{"formula": "the reaction 5 TiCpCl3(g) + 3 SiCl4(g) + 16 H2(g) → Ti5Si3(s) + 5 CpH(g) + 27 HCl(g)", "xc": "ωB97M(2) with measured sublimation enthalpies and rev-vdW-DF2's formation energy of the solid", "remark": "the same calculation in ωB97M-V missed its lab check", "reaction enthalpy at 298 K [eV]": 25.06}
{"formula": "the reaction Cu(hfac)(vtms)(g) + 1/2 N2H4(g) → Cu(s) + Hhfac(g) + vtms(g) + 1/2 NHNH(g)", "case": "Hhfac: hexafluoroacetylacetone (enol), hfac: hexafluoroacetylacetonate, vtms: vinyltrimethylsilane, SiC5H12", "xc": "ωB97M-V with measured sublimation enthalpies", "remark": "this method missed its lab check", "reaction enthalpy at 298 K [eV]": 0.57}
{"formula": "the reaction Ni(dmap)2(g) + 2 Al(CH3)3(g) + H2(g) → Ni(s) + 2 Al(dmap)(CH3)2(g) + 2 CH4(g)", "case": "dmap: 1-dimethylamino-2-propoxide", "xc": "ωB97M(2) with measured sublimation enthalpies", "remark": "the same calculation in ωB97M-V missed its lab check", "reaction enthalpy at 298 K [eV]": -4.68}
{"formula": "reaction Ti(C6H6)2(g) + 2 SiCl4(g) + 7 H2(g) → TiSi2(s) + C6H6(g) + 3 C2H4(g) + 8 HCl(g)", "xc": "ωB97M-V with measured sublimation enthalpies and rev-vdW-DF2's formation energy of the solid", "remark": "this method missed its lab check", "reaction enthalpy at 298 K [eV]": 4.33}
{"formula": "reaction Rh(Me-amd)(CO)2(g) + 2 H2O(g) → Rh(s) + CH3NC(CH3)NCH2(g) + 2 CO2(g) + 5/2 H2(g)", "case": "Me-amd: N,N'-dimethylacetamidinate", "xc": "ωB97M-V with measured sublimation enthalpies", "remark": "this method missed its lab check", "reaction enthalpy at 298 K [eV]": 0.33}
{"formula": "reaction 2 NiCp2(g) + 3 [Al(CH3)2Cl]2(g) + 31/6 H2(g) → Ni2Al3(s) + 3 Al(CH3)Cl2(g) + 4 CpH(g) + 2/3 C2H4(g) + 23/3 CH4(g)", "xc": "CCSD(T) with measured sublimation enthalpies and rev-vdW-DF2's formation energy of the solid", "reaction enthalpy at 298 K [eV]": -2.75}
{"formula": "reaction of WF6 gas with 6 SiH(CH3)3 gas to form solid tungsten, 6 SiF(CH3)3(g) and 3 H2(g)", "xc": "CCSD(T) with measured sublimation enthalpies", "reaction enthalpy at 298 K [eV]": -6.95}
{"formula": "reaction 1/2 [CoCl2]2(g) + 5/6 Si3H8(g) → CoSi2(s) + 1/2 SiCl4(g) + 10/3 H2(g)", "xc": "ωB97M(2) with measured sublimation enthalpies and rev-vdW-DF2's formation energy of the solid", "remark": "the same calculation in ωB97M-V missed its lab check", "reaction enthalpy at 298 K [eV]": -3.78}
{"formula": "reaction Ru(CH3)Cp(CO)2(g) + 8 CH3CH(CH3)OH(g) → Ru(s) + 8 CH3C(CH3)O(g) + 2 CO(g) + 6 CH4(g)", "xc": "ωB97M-V with measured sublimation enthalpies", "remark": "this method missed its lab check", "reaction enthalpy at 298 K [eV]": -0.67}
{"formula": "reaction of Mo(C6H6)2 gas with 10 O3 gas to form solid molybdenum, 12 CO2(g) and 6 H2O(g)", "xc": "ωB97M(2) with measured sublimation enthalpies", "remark": "the same calculation in ωB97M-V missed its lab check", "reaction enthalpy at 298 K [eV]": -84.38}
{"formula": "reaction MoF6(g) + 7 Si2Cl6(g) → MoSi2(s) + 21/2 SiCl4(g) + 3/2 SiF4(g)", "xc": "ωB97M(2) with measured sublimation enthalpies and rev-vdW-DF2's formation energy of the solid", "remark": "the same calculation in ωB97M-V missed its lab check", "reaction enthalpy at 298 K [eV]": -10.95}